Relaxed structures from a DFT study of La in place of Hf at the 180° domain wall on (010) in polar orthorhombic (Pca21) Hf0.5Zr0.5O2

They can include metastable forms and reference structures, such as a clean host or a free molecule. Learned potentials proposed many of the starting structures, and made any amorphous part.

The defect with the wall at one place (Hf35LaO144Zr36, charge -1), relaxed in r2SCAN+rVV10:
216
Lattice="5.0963 5.1984 0 -5.0963 5.1984 0 -0.0008 0.0003 45.0841" pbc="T T T"
O 1.22 3.754 0.012
O -1.308 4.043 0.023
O 3.788 4.043 0.023
O -3.895 6.261 0.021
O 1.201 6.261 0.021
O 1.22 8.952 0.012
Hf -0.008 2.527 1.194
Zr -2.521 5.287 1.214
Zr 2.575 5.287 1.214
Hf -0.008 7.726 1.194
O 1.743 1.93 2.208
O -0.8 5.985 2.243
O 4.296 5.985 2.243
O 1.743 7.129 2.208
O -0.89 3.419 2.779
O -3.44 4.496 2.825
O 1.656 4.496 2.825
O -0.89 8.617 2.779
Zr -2.626 2.765 3.851
Zr 2.47 2.765 3.851
Hf -0.08 5.071 3.866
Hf -0.08 10.27 3.866
O -1.326 1.421 4.832
O -3.889 6.42 4.829
O 1.207 6.42 4.829
O -1.326 6.619 4.832
O 1.206 3.831 5.213
O -1.324 4.008 5.211
O 3.772 4.008 5.211
O 1.207 9.03 5.213
Hf -0.062 2.458 6.181
Zr -2.609 5.376 6.188
Zr 2.487 5.376 6.188
Hf -0.062 7.656 6.181
O 1.784 1.959 7.141
O 1.784 7.157 7.141
O -0.753 5.92 7.167
O 4.343 5.92 7.167
O -0.766 3.325 7.859
O -3.325 4.554 7.884
O 1.772 4.554 7.884
O -0.766 8.523 7.859
Zr -2.623 2.78 8.853
Zr 2.474 2.78 8.853
Hf -0.075 5.05 8.86
Hf -0.075 10.248 8.86
O 1.199 1.241 9.791
O -1.333 1.393 9.794
O 1.2 6.439 9.792
O -1.333 6.591 9.794
O 1.193 3.843 10.21
O -1.339 3.99 10.208
O 3.757 3.99 10.208
O 1.193 9.041 10.21
Hf -0.074 2.448 11.163
Zr -2.622 5.379 11.172
Zr 2.475 5.379 11.172
Hf -0.073 7.646 11.163
O 1.784 1.961 12.11
O -0.753 5.911 12.136
O 4.344 5.911 12.136
O 1.783 7.159 12.111
O -0.763 3.317 12.84
O -0.761 8.514 12.839
O -3.322 4.555 12.867
O 1.773 4.554 12.865
Zr -2.629 2.778 13.839
Zr 2.467 2.776 13.838
Hf -0.081 5.045 13.844
Hf -0.081 10.245 13.844
O 1.195 1.237 14.768
O -1.339 1.392 14.768
O 1.197 6.435 14.771
O -1.337 6.588 14.771
O 1.183 3.837 15.184
O -1.349 3.989 15.182
O 3.745 3.989 15.176
O 1.183 9.035 15.189
Hf -0.084 2.446 16.149
Hf -0.085 7.643 16.147
Zr -2.631 5.372 16.164
Zr 2.468 5.372 16.157
O 1.756 1.95 17.098
O -0.777 5.916 17.127
O 4.321 5.913 17.112
O 1.75 7.141 17.111
O -0.788 3.326 17.806
O -3.328 4.546 17.845
O 1.743 4.545 17.83
O -0.793 8.526 17.792
Zr -2.63 2.75 18.831
Zr 2.471 2.769 18.819
Hf -0.079 5.041 18.824
Hf -0.085 10.249 18.825
O 1.193 1.224 19.798
O -1.318 1.396 19.761
O 1.207 6.397 19.831
O -1.326 6.593 19.775
O 1.164 3.781 20.134
O 3.712 4.041 20.107
O 1.142 8.966 20.127
O -1.353 3.999 20.156
Zr -2.637 5.349 21.144
Hf -0.109 2.482 21.165
Zr 2.422 5.325 21.186
Hf -0.118 7.626 21.19
O 1.452 1.681 22.325
O -1.078 6.033 22.276
O 3.785 6.346 22.288
O 1.297 6.859 22.453
O -3.204 4.19 22.611
O -1.022 8.634 22.597
O 1.703 4.378 22.741
O -0.683 3.441 22.809
Zr -2.401 2.621 23.759
La -4.98 5.236 23.766
Hf 0.085 5.207 23.797
Zr 2.594 2.679 23.857
O 1.256 3.748 25.007
O -1.22 4.141 25.046
O -1.189 6.644 24.982
O 3.773 4.017 25.079
O 1.282 6.328 25.128
O 1.396 8.82 25.063
O -1.298 1.49 25.214
O -3.697 6.517 25.288
Hf -0.004 7.869 26.212
Hf -0.004 2.729 26.264
Zr -2.563 5.076 26.267
Zr 2.514 5.101 26.261
O -1.761 3.297 27.319
O 0.78 4.441 27.327
O -4.358 4.463 27.27
O -1.755 8.455 27.31
O -1.736 5.897 27.923
O 0.801 7.029 27.885
O 0.749 1.853 27.955
O 3.327 5.875 27.96
Hf 0.018 0.135 28.912
Hf 0.024 5.346 28.926
Zr -2.536 7.644 28.908
Zr 2.576 7.63 28.911
O 1.284 3.801 29.93
O -1.245 3.981 29.926
O 3.847 3.979 29.931
O 1.281 8.993 29.908
O -1.275 1.371 30.32
O -3.841 6.388 30.322
O 1.254 6.4 30.31
O -1.276 6.574 30.306
Hf 0.009 2.744 31.237
Zr -2.542 5.026 31.24
Zr 2.554 5.027 31.244
Hf 0.006 7.948 31.235
O -1.838 3.245 32.237
O -1.836 8.447 32.24
O 0.701 4.47 32.268
O 0.703 9.667 32.264
O 0.68 1.882 32.96
O -1.854 5.837 32.981
O 3.241 5.835 32.987
O 0.682 7.08 32.955
Hf -0.006 0.147 33.917
Hf -0.006 5.347 33.917
Zr -2.555 7.616 33.907
Zr 2.542 7.616 33.906
O 1.264 3.804 34.896
O -1.268 3.954 34.892
O 3.828 3.954 34.893
O 1.264 9.002 34.895
O -1.286 1.359 35.308
O -3.85 6.398 35.306
O 1.246 6.399 35.305
O -1.287 6.558 35.307
Hf -0.006 2.743 36.223
Zr -2.555 5.016 36.228
Zr 2.542 5.017 36.228
Hf -0.006 7.942 36.223
O -1.846 3.247 37.221
O 0.691 4.463 37.248
O -1.846 8.445 37.221
O 0.692 9.661 37.248
O 0.663 1.875 37.933
O 0.663 7.073 37.934
O -1.873 5.835 37.958
O 3.222 5.835 37.959
Hf -0.032 0.138 38.901
Hf -0.032 5.336 38.901
Zr -2.581 7.617 38.892
Zr 2.515 7.617 38.892
O 1.236 3.784 39.897
O -1.295 3.965 39.894
O 3.802 3.965 39.895
O 1.236 8.983 39.897
O -1.308 1.382 40.272
O -3.872 6.365 40.267
O 1.224 6.365 40.267
O -1.308 6.58 40.272
Hf -0.013 2.721 41.219
Zr -2.563 5.03 41.234
Zr 2.533 5.03 41.234
Hf -0.013 7.919 41.219
O -1.715 3.321 42.299
O 0.833 4.347 42.349
O -1.715 8.519 42.299
O 0.833 9.545 42.349
O 0.702 1.792 42.845
O 0.702 6.99 42.846
O -1.842 5.876 42.884
O 3.254 5.876 42.884
Zr 2.402 2.515 43.862
Hf -0.107 5.26 43.886
Hf 4.989 5.26 43.886
Zr 2.402 7.714 43.862
O -1.333 1.536 45.074
O -1.333 6.735 45.074

The defect with the wall at one place (Hf35LaO144Zr36, charge -1), relaxed in r2SCAN+rVV10:
216
Lattice="5.0963 5.1984 0 -5.0963 5.1984 0 -0.0008 0.0003 45.0841" pbc="T T T"
O 1.223 3.763 0.011
O -1.306 4.052 0.022
O 3.79 4.052 0.022
O -3.896 6.271 0.018
O 1.2 6.271 0.018
O 1.223 8.962 0.011
Hf -0.006 2.536 1.19
Zr -2.52 5.297 1.208
Zr 2.576 5.297 1.208
Hf -0.006 7.734 1.19
O 1.746 1.94 2.205
O -0.797 5.993 2.24
O 4.3 5.993 2.24
O 1.746 7.138 2.205
O -0.882 3.426 2.778
O -3.432 4.506 2.824
O 1.665 4.506 2.824
O -0.882 8.624 2.778
Zr -2.618 2.774 3.845
Zr 2.478 2.774 3.845
Hf -0.072 5.08 3.861
Hf -0.072 10.279 3.861
O -1.318 1.429 4.829
O -3.881 6.428 4.825
O 1.215 6.428 4.825
O -1.317 6.628 4.829
O 1.216 3.84 5.21
O -1.314 4.015 5.208
O 3.782 4.015 5.208
O 1.216 9.038 5.21
Hf -0.051 2.465 6.175
Zr -2.599 5.384 6.182
Zr 2.497 5.384 6.182
Hf -0.051 7.664 6.175
O 1.796 1.967 7.137
O 1.795 7.165 7.137
O -0.741 5.928 7.162
O 4.356 5.927 7.162
O -0.751 3.332 7.855
O -3.309 4.562 7.881
O 1.787 4.562 7.881
O -0.751 8.53 7.856
Zr -2.607 2.787 8.847
Zr 2.489 2.787 8.847
Hf -0.06 5.057 8.854
Hf -0.06 10.256 8.854
O 1.215 1.249 9.786
O -1.318 1.4 9.789
O 1.215 6.447 9.787
O -1.318 6.598 9.79
O 1.21 3.85 10.206
O -1.322 3.996 10.204
O 3.774 3.996 10.205
O 1.21 9.049 10.206
Hf -0.056 2.454 11.155
Zr -2.604 5.387 11.164
Zr 2.493 5.387 11.164
Hf -0.055 7.652 11.155
O 1.804 1.969 12.103
O -0.733 5.916 12.13
O 4.366 5.915 12.128
O 1.805 7.168 12.103
O -0.74 3.322 12.835
O -0.738 8.519 12.837
O -3.3 4.562 12.862
O 1.797 4.562 12.861
Zr -2.608 2.786 13.831
Zr 2.489 2.783 13.831
Hf -0.061 5.051 13.837
Hf -0.059 10.25 13.837
O 1.218 1.245 14.759
O -1.317 1.394 14.756
O 1.216 6.445 14.756
O -1.317 6.592 14.764
O 1.206 3.846 15.179
O -1.328 3.991 15.176
O 3.769 3.99 15.176
O 1.206 9.048 15.185
Hf -0.058 2.446 16.135
Zr 2.492 5.384 16.144
Hf -0.058 7.648 16.138
Zr -2.606 5.381 16.153
O 1.794 1.962 17.086
O -0.734 5.912 17.103
O 4.366 5.904 17.093
O 1.802 7.164 17.075
O -0.755 3.322 17.797
O 1.779 4.555 17.826
O -0.746 8.52 17.807
O -3.295 4.564 17.852
Zr -2.616 2.771 18.815
Zr 2.488 2.786 18.813
Hf -0.065 5.034 18.808
Hf -0.065 10.255 18.825
O -1.32 1.385 19.711
O 1.203 6.44 19.735
O -1.332 6.577 19.729
O 1.205 1.249 19.786
O 1.2 3.82 20.144
O 3.751 4.022 20.134
O -1.319 3.961 20.154
O 1.195 9.024 20.17
Hf -0.066 2.452 21.132
Zr -2.573 5.357 21.129
Zr 2.426 5.391 21.139
Hf -0.091 7.63 21.126
O -0.807 5.896 22.1
O 3.964 6.207 22.175
O 1.542 7.033 22.234
O 1.596 1.725 22.277
O -3.013 4.329 22.743
O -0.9 8.506 22.676
O 1.813 4.446 22.781
O -0.58 3.324 22.857
Zr -2.389 2.642 23.778
Hf 0.08 5.116 23.789
La -4.947 5.184 23.755
Zr 2.595 2.736 23.855
O -1.056 6.659 24.834
O 1.437 6.308 24.904
O -1.175 1.537 25.146
O 1.263 3.771 25.088
O -1.198 4.129 25.098
O 3.791 3.99 25.208
O -3.566 6.487 25.165
O 1.412 8.817 25.165
Hf 0.02 7.749 26.21
Hf 0.11 2.623 26.309
Zr -2.466 5.164 26.29
Zr 2.583 5.277 26.259
O -1.233 6.254 27.526
O 1.282 6.754 27.531
O -1.136 3.621 27.589
O -3.65 4.211 27.632
O 1.406 4.178 27.565
O 1.229 1.573 27.699
O 3.798 6.211 27.671
O -1.045 8.782 27.657
Zr -2.486 2.576 28.785
Hf -5.014 5.198 28.801
Hf 0.068 5.196 28.774
Zr -2.45 7.813 28.791
O 1.297 3.676 29.984
O -1.234 4.137 29.998
O 3.856 4.153 30.038
O 1.295 8.855 30.017
O 1.153 6.308 30.135
O -1.407 1.512 30.227
O -3.962 6.298 30.246
O -1.375 6.681 30.157
Hf -0.039 2.709 31.233
Zr -2.606 5.076 31.248
Zr 2.481 5.106 31.248
Hf -0.059 7.911 31.238
O -1.8 3.302 32.279
O 0.725 4.437 32.288
O -1.82 8.491 32.268
O 0.733 9.619 32.315
O 0.736 1.845 32.909
O -1.787 5.901 32.916
O 3.301 5.886 32.937
O 0.765 7.021 32.868
Hf -0.011 0.144 33.908
Hf -0.012 5.341 33.9
Zr -2.565 7.643 33.892
Zr 2.538 7.643 33.889
O 1.25 3.8 34.902
O -1.28 3.984 34.902
O 3.814 3.981 34.902
O 1.252 8.992 34.907
O -1.305 1.383 35.294
O -3.866 6.397 35.293
O 1.225 6.398 35.28
O -1.303 6.58 35.284
Hf -0.02 2.75 36.222
Zr -2.569 5.032 36.227
Zr 2.526 5.035 36.225
Hf -0.021 7.946 36.222
O -1.847 3.263 37.227
O -1.851 8.46 37.224
O 0.689 4.469 37.251
O 0.689 9.666 37.253
O 0.664 1.881 37.927
O 0.667 7.077 37.924
O 3.224 5.849 37.952
O -1.87 5.851 37.95
Hf -0.037 0.147 38.898
Hf -0.037 5.345 38.898
Zr -2.587 7.629 38.888
Zr 2.51 7.629 38.889
O 1.232 3.793 39.898
O -1.299 3.978 39.895
O 3.797 3.977 39.895
O 1.232 8.991 39.898
O -1.314 1.394 40.269
O -3.877 6.374 40.264
O 1.219 6.374 40.264
O -1.314 6.593 40.268
Hf -0.017 2.73 41.216
Zr -2.567 5.041 41.231
Zr 2.529 5.041 41.232
Hf -0.017 7.928 41.216
O -1.714 3.334 42.3
O -1.714 8.532 42.3
O -4.262 4.353 42.35
O 0.834 4.353 42.35
O 0.702 1.8 42.842
O 0.702 6.998 42.842
O -1.842 5.888 42.881
O 3.254 5.887 42.881
Zr 2.401 2.525 43.857
Hf -0.109 5.27 43.882
Hf 4.988 5.27 43.882
Zr 2.401 7.724 43.857
O -1.334 1.546 45.072
O -1.334 6.744 45.071
